At the GGA-PBE level, a (11-20)-oriented surface of Zr2CN (R-3m, No. 166) (9.9 Å slab) shows a work function of 3.08 eV.
At the GGA-PBE level, a (100) slab of Y2AlSnGe2 (film thickness ~10 Å, plane indexed on the ordered lattice, Lu replacing the outermost Y atoms) shows a work function of 3.56 eV.
At the rev-vdW-DF2 level, a nanosheet of PtTe (R-3m, No. 166) (thickness 1 layer) shows a work function of 4.84 eV.
At the r²SCAN level, a nanosheet of Ca2CuO2Br2 shows a work function of 5.53 eV.
At the r²SCAN+rVV10 level, a (100)-oriented surface of orthorhombic Ag3Sn (4.9 Å slab) shows a work function of 4.49 eV.
According to PBE+D3(BJ), the (010) surface of LiAuAsCl (Pmmn) (7.1 Å film) has a work function of 4.75 eV.
At the PBE+D3(BJ) level, a nanosheet of BiVS2Se2 (Pm, No. 6) (N = 2 layers) shows a work function of 5.51 eV.
According to GGA-PBEsol, the (001) surface of Pd4Se (P-421c) (5.6 Å film) has a work function of 4.96 eV.
At the GGA-PBE level, a (100)-oriented surface of Fe4Ni (C2/m, No. 12) (5.7 Å slab) shows a work function of 3.74 eV.
According to WC, a (11-20)-oriented surface of Li5TlIn (R3m, No. 160) (11.4 Å slab) has a work function of 3.45 eV.
At the GGA-PBE level, a (110)-oriented surface of zinc-blende indium monobismuthide (19.4 Å slab) shows a work function of 4.14 eV.
According to GGA-PBE, a (110) slab of Ni2AuSn (≈9 Å thick, Sn → Bi substitution at the outermost Sn sites) has a work function of 4.37 eV.
According to GGA-PBE, a nanosheet of CrNbS2Se2 (P2/m, No. 10) (thickness 1 layer) has a work function of 5.36 eV.
According to AM05, the (001) surface of tetragonal WSi2 (I4/mmm) (7.8 Å film) has a work function of 4.39 eV. Experimentally, WSi2 (I4/mmm) has a work function of 4.62 eV.
At the RPBE level, a (0001)-oriented surface of hcp elemental sodium (12.4 Å slab) shows a work function of 2.91 eV. Experimentally, Na (Im-3m) has a work function of 2.7 eV (polycrystal).
According to GGA-PBEsol, a sheet of Si7C (remark: doubtful) has a work function of 4.74 eV.
At the GGA-PBE level, the (11-20) surface of WSiC2 (P3m1) (7.7 Å film) shows a work function of 4.59 eV.
At the rev-vdW-DF2 level, a sheet of Cr3CoS4Br4 (Amm2) (2 layers) (remark: doubtful) shows a work function of 5.98 eV.
According to GGA-PBEsol, the (100) surface of WRuO4 (Cmmm) (10.1 Å film) has a work function of 5.56 eV.
According to DFT-LDA, a (110) film of In (about 13 Å thick, with Ag for the outermost In) has a work function of 4.56 eV.
At the r²SCAN+rVV10 level, a (0001)-oriented surface of praseodymium (Pr) (P63/mmc, No. 194) (8.3 Å slab) (remark: doubtful) shows a work function of 3.20 eV. As measured, Pr (hexagonal, P63/mmc) has a work function of 2.7 eV (photoelectric).
At the GGA-PBEsol level, a (010)-oriented surface of W2MoCrN4 (Cm, No. 8) (7.1 Å slab) shows a work function of 4.55 eV.
At the GGA-PBEsol level, a (111) slab of MnNi3 (≈8 Å thick, Ni → Co substitution at the outermost Ni sites) shows a work function of 5.11 eV.
At the GGA-PBEsol level, a (111) film of Fe3Ge (about 8 Å thick) shows a work function of 4.78 eV.
At the GGA-PBE level, a (010)-oriented surface of TiIrO4 (Cmmm, No. 65) (13.0 Å slab) shows a work function of 5.96 eV.
According to DFT-LDA, a (111)-oriented surface of nickel disilicide (NiSi2) (Fm-3m, No. 225) (6.3 Å slab) has a work function of 4.77 eV. In experiments on NiSi2 (Fm-3m), the work function is 5.03 eV.
According to r²SCAN, a (110)-oriented surface of platinum (Pt) (Fm-3m, No. 225) (8.4 Å slab) has a work function of 5.45 eV. When it is measured, the work function is 5.84 eV (single crystal, (110) face, field emission).
According to GGA-PBEsol, a (11-20)-oriented surface of Ca2Y2CAs2 (P-6m2, No. 187) (8.3 Å slab) has a work function of 3.14 eV.
At the GGA-PBEsol level, the (110) surface of TiTaSi4 (F222) (6.2 Å film) shows a work function of 4.28 eV.
According to GGA-PBEsol, a (110)-oriented surface of InPb4Te5 (I4/mmm, No. 139) (12.8 Å slab) has a work function of 4.21 eV.
At the GGA-PBEsol level, a (10-11)-oriented surface of ε-titanium(II) oxide (9.5 Å slab) shows a work function of 3.51 eV. Experiment gives TiO (phase not stated) a work function of 4.7 eV (photoemission spectroscopy).
At the GGA-PBE level, the (11-20) surface of PdPtSbSn (P3m1) (8.2 Å film) shows a work function of 4.67 eV.